Calculated properties

1. gas-phase oxidative addition RhCp + NH3 → RhH(NH2)Cp: CCSD(T)//ωB97X-D3(BJ) (remark: the same calculation in ωB97M-V missed its lab check on activation energies; its basis overbinds saddles with such heavy atoms, so the barrier is probably too low) enthalpy barrier at 298 K with respect to the free reactants on the singlet potential energy surface -6.5 kJ mol⁻¹
2. 5-layer stack of WSe2 in AbA CaC BcB CbC BcB stacking, stacking listed bottom to top, anions in uppercase: HSE06 on r²SCAN+rVV10 geometries (remark: not checked against measurements) avg. ESP at layer 2 atoms minus avg. ESP at layer 1 atoms (bottom-up numbering) 51.8 mV, avg. ESP at layer 3 atoms minus avg. ESP at layer 2 atoms (bottom-up numbering) 45.4 mV, avg. ESP at layer 4 atoms minus avg. ESP at layer 3 atoms (bottom-up numbering) 0.2 mV, avg. ESP at layer 5 atoms minus avg. ESP at layer 4 atoms (bottom-up numbering) -7.5 mV
3. zinc oxide (P6₃mc, #186), substitutional Hg solute on the Zn site at the (0001) deformation fault (I2), q = 0: r²SCAN (remark: not checked against measurements) segregation energy at the site closest to the fault plane (negative = bound) -0.065 eV, change in fault energy per 1% of sites, estimated for a dilute random solid solution -0.5 mJ/m²
4. a-SiO₂ (1 OH per 6 Si, Si₃₆O₇₅H₆ supercell), one CH4 molecule, most stable site in a single supercell, center 3.14 Å from the nearest unperturbed host atom, shortest guest–host distance d(H–O) = 2.69 Å: r²SCAN+rVV10 (remark: not checked against measurements; the glass is a bond-switching model) dissolution energy (referenced to the free gas, negative if favorable) -0.31 eV, solution-energy zero-point correction ΔE_ZPE 0.04 eV
5. the gas-phase ion-pair formation e⁻ + BH2(OH) → BH(OH)⁺ + H⁻ + e⁻: B2GP-PLYP-D3(BJ)//ωB97X-D3(BJ) (remark: not checked against measurements) thermodynamic energy threshold E_thr at 0 K 10.76 eV
6. clean TiN(100), surface Ti atom (bonded to 5 N, and to O of the adsorbate; 0.1 Å below the adsorbate-free surface's top heavy atom; one of 4 alike) beside intact adsorbed W(CO)6, surface coverage 0.86 nm⁻²: r²SCAN ΔSCF on r²SCAN+rVV10 geometries (remark: its lab check passed, but had no case like this; its calibration, in a metal, may not carry over) binding energy Eb of the titanium 2p3/2 level with respect to the Fermi energy after calibration to one experimental line 454.94 eV
7. isolated Ca⁰–V⁰ atom pair, lowest-lying state found, central collision (b = 0), energy in the centre-of-mass frame: scalar-relativistic Hartree-Fock (remark: not checked against measurements) closest-approach distance at 3000 eV 0.3246 Å
8. the gas-phase dissociative electron attachment e⁻ + SiH3Cl → SiH2Cl + H⁻: CCSD(T)//ωB97X-D3(BJ) (remark: not checked against measurements) thermodynamic energy threshold E_thr at 0 K 3.18 eV